At the r2SCAN meta-GGA level, the (0001) facet of Tc<sub>2</sub>Li<sub>2</sub>N<sub>3</sub>H (P6<sub>3</sub>/mmc) (a different cut) shows a surface energy of 1.94 J/m².
At the r2SCAN meta-GGA level, the (20-21) surface of Th2Fe9Si (P3m1) shows a surface energy of 1.92 J/m².
At the r2SCAN meta-GGA level, the (100) surface of Ba3SrTi2Re2O12 (Pn-3m) shows a surface energy of 1.30 J/m².
At the r2SCAN meta-GGA level, the (11-20) facet of SnTh<sub>2</sub>NiF<sub>4</sub> (R3m) (spin-restricted) shows a surface energy of 1.08 J/m².